Calculated properties

Calculations on Pt atom migration along the coincidence-matched Cu(111)/TiN(111) heterointerface with N-terminated TiN (near-coincidence 4:3 cell, rotated through 30°, TiN layer under -2.4% and -2.4% in-plane strain) with r2SCAN meta-GGA (remark: this method missed its lab check; an idealized interface) yield an E$_{m}$ of the Pt–vacancy complex on Cu sites, ∥ [$\bar{1}$01] of 1.51 eV and an E$_{m}$ of the Pt–vacancy complex on Cu sites, ∥ [1$\bar{2}$1] of 1.51 eV.